{"formula": "Tl₂AgTiF₆", "sg": "Fm3̄m", "xc": "PBE", "cell parameter a [Å]": 9.058, "theoretical density [g/cc]": 6.065, "average nearest-neighbor distance [Å]": 2.247, "shortest F–neighbor distance in the first coordination shell [Å]": 1.916, "largest F–ligand distance in the first coordination shell [Å]": 1.916}
{"formula": "PbHgSSe", "sg": "R3m", "case": "P = 1 GPa", "xc": "rev-vdW-DF2", "cell parameter a [Å]": 4.227, "c lattice constant [Å]": 24.30, "theoretical density [g/cc]": 6.872, "average nearest-neighbor distance [Å]": 2.682, "shortest Hg–neighbor distance in the first coordination shell [Å]": 2.541, "largest Hg–ligand distance in the first coordination shell [Å]": 2.782}
{"formula": "InVSe₄", "sg": "P2₁/c", "case": "+0.5% axial strain in the [010] direction", "xc": "PBEsol", "cell parameter a [Å]": 6.259, "b lattice parameter [Å]": 6.377, "c lattice constant [Å]": 6.353, "theoretical density [g/cc]": 6.312, "average nearest-neighbor distance [Å]": 2.509, "shortest Se–neighbor distance in the first coordination shell [Å]": 2.441}
{"formula": "TaWO₄", "sg": "P6̄m2", "case": "+1.5% isotropic strain within the (0001) plane", "xc": "rVV10", "cell parameter a [Å]": 2.973, "c lattice constant [Å]": 9.737, "theoretical density [g/cc]": 9.554, "average nearest-neighbor distance [Å]": 2.096, "shortest W–neighbor distance in the first coordination shell [Å]": 2.100, "largest W–ligand distance in the first coordination shell [Å]": 2.100}
{"formula": "Bi₃SbTe₆", "sg": "Pm", "case": "+3% isotropic strain within the (001) plane", "xc": "PBE+D3(BJ)", "cell parameter a [Å]": 7.778, "b lattice parameter [Å]": 4.486, "c lattice constant [Å]": 10.09, "theoretical density [g/cc]": 7.389, "average nearest-neighbor distance [Å]": 3.091, "shortest Bi–neighbor distance in the first coordination shell [Å]": 3.070}
{"formula": "ordered Ba₀.₅Sr₀.₅HfO₃", "sg": "P4/mmm", "case": "+1.2% axial strain in the [110] direction", "xc": "PBEsol", "cell parameter a [Å]": 5.851, "c lattice constant [Å]": 4.123, "theoretical density [g/cc]": 7.977, "average nearest-neighbor distance [Å]": 2.213, "shortest Sr–neighbor distance in the first coordination shell [Å]": 2.768, "largest Sr–ligand distance in the first coordination shell [Å]": 3.048}
{"formula": "HfZr3C4", "sg": "C2/m", "case": "+1.5% biaxial strain in the (010) plane", "xc": "PBE", "cell parameter a [Å]": 11.18, "b lattice parameter [Å]": 3.295, "c lattice constant [Å]": 5.835, "theoretical density [g/cc]": 7.852, "average nearest-neighbor distance [Å]": 2.352, "shortest Zr–neighbor distance in the first coordination shell [Å]": 2.357}
{"formula": "ordered CoGe₀.₆₂₅Si₀.₃₇₅", "sg": "R3", "case": "P = 3 GPa", "xc": "PBE", "cell parameter a [Å]": 6.399, "c lattice constant [Å]": 15.78, "theoretical density [g/cc]": 8.180, "average nearest-neighbor distance [Å]": 2.335, "shortest Co–neighbor distance in the first coordination shell [Å]": 2.313, "largest Co–ligand distance in the first coordination shell [Å]": 2.877}